Computed values

Task: estimate the vdW-DF3-opt1 result for the silver hafnium chloride Ag2HfCl6 (R-3).
Answer: volume 23.4 Å³ per atom

Task: estimate the r2SCAN meta-GGA result for the tin zinc selenide SnZn4Se5 (Imm2) (+1% biaxial strain in the (001) plane).
Answer: volume 25.3 Å³ per atom

Q: What does HSE06 hybrid DFT give for CuGeAsSe (R3m)?
A: The volume is 21.9 Å³ per atom.

Q: What does DFT (PBEsol) give for the barium strontium ruthenium phosphide BaSrRu4P4 (Cmmm)?
A: The volume is 18.6 Å³ per atom.

Q: What does r2SCAN meta-GGA give for Rb2SiF2Cl4 (C2/m)?
A: The volume is 25.0 Å³ per atom.

Q: What does HSE06 hybrid DFT give for Pb2Sn2SeS2Te (Pmmm)?
A: The volume is 28.3 Å³ per atom.

Task: estimate the rVV10 result for Pt3SnS4Se2Te2 (Cm).
Answer: volume 22.8 Å³ per atom

Task: estimate the r2SCAN meta-GGA result for IrSbTe (P2_13).
Answer: volume 22.3 Å³ per atom

Task: estimate the HSE06+D3(BJ) result for Sc5N4 (R-3m).
Answer: volume 12.4 Å³ per atom

Task: estimate the DFT (PBEsol) result for intermetallic TiAlMoNi (Cmm2).
Answer: volume 13.8 Å³ per atom

Task: estimate the EAM (force field) result for PtPd3 (Cmmm).
Answer: volume 14.6 Å³ per atom

Q: What does DFT (PBEsol) give for intermetallic BaLaZn3In (P3m1)?
A: The volume is 25.9 Å³ per atom.

Task: estimate the r2SCAN+SOC result for TaNbMo2P4 (Amm2).
Answer: volume 15.1 Å³ per atom

Q: What does PET-OMAD-S (machine-learned potential) give for intermetallic Pb7Sn3 (C2/m) (+2% biaxial strain in the (001) plane)?
A: The volume is 29.3 Å³ per atom.

Task: estimate the DFT (PBEsol) result for intermetallic Nb3Ru (Fm-3m) (at 5 GPa).
Answer: volume 15.9 Å³ per atom

Q: What does vdW-DF2 give for the hafnium zirconium oxide Hf5ZrO3 (P31m)?
A: The volume is 16.5 Å³ per atom.

Task: estimate the r2SCAN meta-GGA result for MgZn3Se4 (Amm2).
Answer: volume 24.8 Å³ per atom

Q: What does PET-OMat-S+D3(BJ) (machine-learned potential) give for Li4CuNBrCl (Imm2) (+0.5% biaxial strain in the (010) plane)?
A: The volume is 15.6 Å³ per atom.

Task: estimate the optB88-vdW result for the cesium rubidium gold phosphide Cs3RbAu2P2 (Pm) (-3% biaxial strain in the (001) plane).
Answer: volume 32.6 Å³ per atom

Task: estimate the rMS-RPBEl result for Pt4Si5Ge3 (P-43m).
Answer: volume 16.7 Å³ per atom

Task: estimate the HSE06 hybrid DFT result for the magnesium cadmium zinc selenide Mg2CdZn2Se5 (I-4m2).
Answer: volume 25.5 Å³ per atom

Task: estimate the optB86b-vdW result for Y2AlN3 (Immm) (+1.6% biaxial strain in the (010) plane).
Answer: volume 13.0 Å³ per atom

Q: What does r2SCAN+rVV10 give for intermetallic YSc2Au3 (P4/mmm)?
A: The volume is 20.3 Å³ per atom.

Q: What does HISS give for Be2CdSTe2 (C222)?
A: The volume is 21.1 Å³ per atom.

Q: What does HSE06 hybrid DFT give for intermetallic NbMnPt2 (I4/mmm) (remark: not the ground state)?
A: The volume is 15.6 Å³ per atom.

Q: What does r2SCAN meta-GGA give for Li2SrSiTe4 (I-42m) (+1.6% biaxial strain in the (001) plane)?
A: The volume is 30.7 Å³ per atom.

Q: What does HSE06+D3(BJ) give for NbTaCS2 (C2/m)?
A: The volume is 14.9 Å³ per atom.

Task: estimate the DFT (PBEsol) result for SrZrP2O8 (C2/m).
Answer: volume 13.9 Å³ per atom

Q: What does BEEF-vdW give for Sb2GeS (I-42d)?
A: The volume is 31.2 Å³ per atom.

Task: estimate the vdW-DF result for intermetallic Ir5Ni (P4/mmm) (+2% biaxial strain in the (110) plane).
Answer: volume 14.8 Å³ per atom

Task: estimate the AM05 result for the calcium magnesium selenide Ca2MgSe3 (Immm).
Answer: volume 23.9 Å³ per atom

Q: What does LAK give for LiCu3 (Pm-3m)?
A: The volume is 12.3 Å³ per atom.